Calculated properties

| formula | space group | case | functional | E(PbFCl-type) − E(this structure) [meV/atom] |
|---|---|---|---|---|
| LiPtBi intermetallic | No. 216 | type: PbFCl | MS2 | -31 |
| SnNiZr half-Heusler | - | - | r2SCAN | 228 |
| half-Heusler CoZrSb | No. 216 | - | r2SCAN | 237 |